one Al atom on free-standing pristine monolayer InSe, at the transition state for passing through
functional: r2SCAN+rVV10
remark: the spin state depends on the k-mesh
site-projected moment of Al (Hirshfeld scheme): 0.01 μB
total spin magnetic moment: 1 μB

one aluminum atom on an unsupported 1T-ZrS2 monolayer with two sulfur vacancies, one on each side, at the closest possible distance, as adsorbed
functional: r2SCAN+rVV10
remark: the spin state depends on the k-mesh
site-projected moment of Al (Hirshfeld scheme): 0.06 μB
total spin magnetic moment: 3 μB

one aluminum atom on free-standing graphene with a single carbon vacancy whose 3 rim atoms are replaced by nitrogen, TS for passing through the sheet
functional: r2SCAN+rVV10
remark: the spin state depends on the k-mesh
site-projected moment of Al (Hirshfeld scheme): 0.02 μB
total spin magnetic moment: 1 μB